low-density a-InGaZnO4 model with ρ = 5.24 g·cm⁻³, O atom (bonded to 2 In and 2 Zn at 2.02 to 2.12 Å), defect-free, melt-quenched sample 7
functional: r²SCAN with semicore states
remark: such values missed their lab check; a learned potential made the glass
nuclear quadrupole coupling constant C_Q of ¹⁷O: 1.68 MHz